DFT results

r2SCAN+D4 run on BiS2 (space group P-3m1) (remark: doubtful: it relaxed to a cell whose proportions differ from the given one's by over 8%) finished: average DOS within approximately ±0.2 eV of the Fermi level = 0.798 states/eV per atom, average Fermi velocity = 3.839 10⁵ m/s, E − E(C2/m) = 278.8 meV/atom
WC run on PbHgTe2 (space group R-3m) finished: average DOS within approximately ±0.2 eV of the Fermi level = 0.361 states/eV per atom, average Fermi velocity = 6.354 10⁵ m/s
PBE run on B2 MoW, ε_biax = +1.5% in the (001) plane, all other strains zero finished: average DOS within approximately ±0.2 eV of the Fermi level = 0.534 states/eV per atom, strain energy = 12.99 meV/atom, average in-plane normal stress (+ tensile, − compressive) = 9.370 GPa
PBEsol run on Al4NiPtRu2 (space group R-3m) finished: average DOS within approximately ±0.2 eV of the Fermi level = 0.377 states/eV per atom
LDA run on Pt2Mn3Re3 (space group Amm2) (remark: doubtful) finished: average DOS within approximately ±0.2 eV of the Fermi level = 0.469 states/eV per atom
PBEsol run on TaZn2 (space group Cmmm) finished: average DOS within approximately ±0.2 eV of the Fermi level = 0.293 states/eV per atom
r2SCAN+rVV10 run on TiOBr, sheet finished: average DOS within approximately ±0.2 eV of the Fermi level = 0.571 states/eV per atom
r²SCAN run on NiPdFe6 (space group P4/mmm), ε_biax = -4.5% in the (001) plane, all other strains zero finished: average DOS within approximately ±0.2 eV of the Fermi level = 0.666 states/eV per atom, near-EF spin polarization = -63.39 %, maximum local spin moment = 2.811 μB
PBE run on AuGaH2O4 (space group Pm) finished: average DOS within approximately ±0.2 eV of the Fermi level = 0.317 states/eV per atom
PBEsol run on GaAuS2 (space group P4/nmm), same cell size and shape as AuGaSe2 (remark: doubtful) finished: average DOS within approximately ±0.2 eV of the Fermi level = 0.269 states/eV per atom
r²SCAN run on TaTiC2 (space group R-3m) finished: average DOS within approximately ±0.2 eV of the Fermi level = 0.282 states/eV per atom, average Fermi velocity = 7.171 10⁵ m/s
r²SCAN run on Ru4C3Si (space group R3) finished: average DOS within approximately ±0.2 eV of the Fermi level = 0.489 states/eV per atom
PBEsol run on Ba2Sb (space group I4/mmm) finished: average DOS within approximately ±0.2 eV of the Fermi level = 0.701 states/eV per atom
PBEsol run on CuCoNb (space group Imma), uniaxial strain ε = -1.2% along [001] finished: average DOS within approximately ±0.2 eV of the Fermi level = 1.283 states/eV per atom, near-EF spin polarization = 5.40 %, maximum local spin moment = 0.225 μB, strain energy = 1.042 meV/atom, axial stress under uniaxial loading (tensile positive) = -2.277 GPa
PBEsol run on RuNb3N4 (space group P3m1) finished: average DOS within approximately ±0.2 eV of the Fermi level = 0.429 states/eV per atom
r²SCAN run on TaZrN2 (space group P-6m2), same cell size and shape as ZrMoN2 finished: average DOS within approximately ±0.2 eV of the Fermi level = 0.431 states/eV per atom, average Fermi velocity = 6.446 10⁵ m/s
PBEsol run on rock-salt InSb (space group Fm-3m) finished: average DOS within approximately ±0.2 eV of the Fermi level = 0.620 states/eV per atom, average Fermi velocity = 10.19 10⁵ m/s
PBE run on fluorite-type CoSi2, under biaxial strain of -0.75% in the (111) plane finished: average DOS within approximately ±0.2 eV of the Fermi level = 0.348 states/eV per atom, average Fermi velocity = 7.377 10⁵ m/s, strain energy = 1.520 meV/atom, average in-plane normal stress (+ tensile, − compressive) = -2.451 GPa
PBE run on CdMn3Te4 (space group P-3m1), at 4.5 GPa finished: average DOS within approximately ±0.2 eV of the Fermi level = 0.347 states/eV per atom, near-EF spin polarization = 13.18 %, maximum local spin moment = 3.842 μB
PW91 run on Ru3Mo2 (space group R-3m) finished: average DOS within approximately ±0.2 eV of the Fermi level = 1.249 states/eV per atom
PBE run on CsCl-type ScMg finished: average DOS within approximately ±0.2 eV of the Fermi level = 1.222 states/eV per atom, average Fermi velocity = 3.203 10⁵ m/s, VRH shear modulus G = 29.83 GPa, E_VRH = 74.53 GPa, elastic stiffness c11 = 63.66 GPa, elastic stiffness c12 = 42.50 GPa
r²SCAN run on AlB2-type CaSi2 finished: average DOS within approximately ±0.2 eV of the Fermi level = 0.502 states/eV per atom
PBE+D3(BJ) run on AuSb2 (space group Fm-3m) (remark: doubtful: the k-mesh, or the interpolation on it, may be too coarse) finished: average DOS within approximately ±0.2 eV of the Fermi level = 0.327 states/eV per atom, average Fermi velocity = 11.06 10⁵ m/s
WC run on MnCrO4, sheet, on the lattice of FeCrO4 finished: average DOS within approximately ±0.2 eV of the Fermi level = 0.425 states/eV per atom, near-EF spin polarization = 100 %